Computed values

bare Ru(0001), surface Ru atom (bonded to 9 Ru, and to Ti of the adsorbate; level with the adsorbate-free surface's top heavy atom; one of 2 alike) beside the adsorbed product of the step TiCl3* → TiCl2* + Cl* (earlier: TiCl4 dissociates at its bond to Cl), coverage 0.99 per nm² / RPBE ΔSCF on r²SCAN+rVV10 geometries (remark: its lab check passed, but had no case like this; the product may have lower forms) / Ru 3d5/2 BE (vs. E_F, one-point calibration to experiment): 279.62 eV / E_B(Ru 3d5/2) − E_B(substrate Ru 3d5/2): -0.38 eV